crystal & space group & system & functional & remark & result \\
\hline
cubic Ba₂IrNbO₆ & #225 & gap: HSE06, wavelength: 589, thickness: 500 & an independent-particle absorption spectrum (r2SCAN+rVV10, shifted to HSE06's gap) & - & Abbe number (ν$_{d}$) 13.2 \\
Cd3ZnSe4 & P-43m & - & r2SCAN+rVV10 & - & total magnetic moment per atom 0.0 Bohr magnetons per atom \\
orthorhombic Ca$_{3}$Zn$_{2}$Ga$_{2}$ & Immm & wavelength: 633, thickness: 10 & r2SCAN+rVV10 & - & plasma energy (minimum over polarisation directions) 1.88 eV; reflectance at 633 nm 69 %; plasmonic figure of merit −ε′/ε″ at 633 nm 0.61; perceptual lightness L* 84; a* 1; CIELAB b* 5 \\
MgIn2Se4 & P-42m & - & r²SCAN & - & E$_{form}$ -0.9 eV/atom \\
antiperovskite Rb3AuO & Pm-3m & - & r²SCAN & - & optical dielectric constant calculated with r2SCAN 4.98 \\
orthorhombic LaSI & Pmmn & - & r2SCAN+D4 & without LO-TO splitting & highest optical phonon frequency at Γ 268 1/cm \\
Cs2Te2O5 & Imm2 & - & r²SCAN & - & total magnetic moment per atom 0.0 Bohr magnetons per atom \\
cubic Sc$_{3}$HgC & Pm-3m & - & r²SCAN & - & mean atomic volume 18 Å^3/atom \\
Na2O & Fm-3m & - & HSE06+D3 & - & total magnetic moment per atom 0.0 Bohr magnetons per atom \\
CaRuAsF & P4/nmm & - & r²SCAN & - & density 5.88 g/cm^3; E$_{hull}$ (compound itself excluded from the hull) -21 meV/atom; E$_{coh}$ 5.10 eV/atom; DOS at E$_{F}$ 0.22 per eV per atom \\
LiGa3 & Pm-3m & - & r²SCAN & - & density 5.61 g/cm^3; E$_{hull}$ (compound itself excluded from the hull) 89 meV/atom; E$_{coh}$ 2.68 eV/atom; DOS at E$_{F}$ 0.28 per eV per atom \\
rhombohedral TlZrS$_{2}$ & R-3m & - & PBEsol & - & mean atomic volume 23 Å^3/atom \\